Compound; Space group; Functional; Result
AsF₈H₂K; C2/m, #12; DFT-r2SCAN; "electron effective mass along the b axis 0.96 m_0; electron effective mass along a direction 4° from [100] 1.1 m_0; electron effective mass along a direction 4° from the reciprocal axis c* 1.4 m_0"
P₂PdRb₂; Cmcm, #63; r2SCAN+rVV10; "electron effective mass along [100] 0.64 m_0; c-axis electron effective mass 1.6 m_0; electron effective mass along the b axis 2.8 m_0"
Ba₂MoO₆Y; I4/mmm, #139; r2SCAN+U; "electron effective mass in the ab plane 1.6 m_0; c-axis electron effective mass 0.91 m_0"
LaO₂; P-1, #2; DFT-r2SCAN; "electron m* at 5° relative to [101] 6.7 m_0; electron m* at 18° relative to [1−10] 9.9 m_0; electron m* at 18° relative to [11−1] 15 m_0"
NbO₁₂P₂SSc; Cc, #9; DFT-r2SCAN; "c-axis electron effective mass 2.6 m_0; electron effective mass along the b axis 4.1 m_0"
C₅H₆O₂; P2₁2₁2₁, #19; r2SCAN+rVV10; "electron effective mass along [100] 1.8 m_0; c-axis electron effective mass 2.6 m_0; electron effective mass along the b axis 3.1 m_0"
S₃SeSnZr; Pmn2₁, #31; r2SCAN+rVV10; "electron effective mass along the b axis 0.29 m_0; electron effective mass along [100] 0.49 m_0; c-axis electron effective mass 8.4 m_0"
BFe₃O₅; P2/m, #10; r2SCAN+U; "electron effective mass along [100] 0.64 m_0; electron effective mass along the b axis 13 m_0"
K5Tl3O; Cmcm; DFT-r2SCAN; "c-axis electron effective mass 0.40 m_0; electron effective mass along the b axis 0.62 m_0; electron effective mass along [100] 0.87 m_0"
MgNa₂S₄U; P2/m, #10; DFT-r2SCAN; "electron effective mass along [100] 1.8 m_0; electron effective mass along the b axis 2.5 m_0; me* (⊥ ab) 33 m_0"
HNpO; R-3m, #166; DFT-r2SCAN; "electron effective mass in the ab plane 2.2 m_0; c-axis electron effective mass 1.4 m_0"
Cl₈Cs₃K₃Mn; R-3m, #166; r2SCAN+U+rVV10; "electron effective mass in the ab plane 0.51 m_0; c-axis electron effective mass 0.55 m_0"
H₃Na₂Rb; Immm, #71; DFT-r2SCAN; "electron effective mass along [100] 0.50 m_0; electron effective mass along the b axis 0.85 m_0; c-axis electron effective mass 1.6 m_0"
K3Y3USe8; R-3m; r2SCAN+rVV10; electron effective mass in the ab plane 6.4 m_0
Ba₂ScTe₅Y; Cmc2₁, #36; r2SCAN+rVV10; "electron effective mass along [100] 0.29 m_0; c-axis electron effective mass 0.49 m_0; electron effective mass along the b axis 1.1 m_0"
Cs4BaF6; R-3c; DFT-r2SCAN; "electron effective mass in the ab plane 0.49 m_0; c-axis electron effective mass 0.57 m_0"
Li2ThCl8; C2/m; r2SCAN+rVV10; "electron effective mass along a direction 22° from the reciprocal axis c* 1.1 m_0; electron m* at 3° relative to [10−1] 16 m_0"
K₂S₄TbTm; P2/m, #10; r2SCAN+rVV10; "electron effective mass along the b axis 0.50 m_0; electron effective mass along a direction 3° from [100] 0.52 m_0; electron effective mass along a direction 3° from the reciprocal axis c* 0.74 m_0"
LiNdP4N8; Pnma; DFT-r2SCAN; "c-axis electron effective mass 1.8 m_0; electron effective mass along the b axis 1.8 m_0; electron effective mass along [100] 2.4 m_0"
Bi₃Br₇Te; P3m1, #156; r2SCAN+rVV10; "electron effective mass in the ab plane 0.31 m_0; c-axis electron effective mass 1.9 m_0"
Cs2SeS4; C2/m; r2SCAN+rVV10; "effective electron mass at 5° to the c direction 0.36 m_0; electron effective mass m* along a direction tilted 5° from the reciprocal axis a* 0.95 m_0; electron effective mass along the b axis 1.4 m_0"
B₂O₅Sr₂; P-1, #2; DFT-r2SCAN; "electron m* at 16° relative to [110] 0.50 m_0; electron m* at 17° relative to [1−10] 0.57 m_0; electron effective mass along a direction 12° from the reciprocal axis c* 0.67 m_0"
AsBePSi; I2₁2₁2₁, #24; DFT-r2SCAN; "c-axis electron effective mass 0.23 m_0; electron effective mass along [100] 0.50 m_0; electron effective mass along the b axis 0.60 m_0"
C35H33NO4S; P1; r2SCAN+rVV10; electron m* at 9° relative to [101] 16 m_0